Simulation summary

Crystal  Space group  System  Functional  Frequency at 50% cumulative lattice thermal conductivity [cm^-1]  Frequency at 90% cumulative lattice thermal conductivity [cm^-1]
Sr3Ga3N5  P-1  at 300 K  DFT-r2SCAN  45  146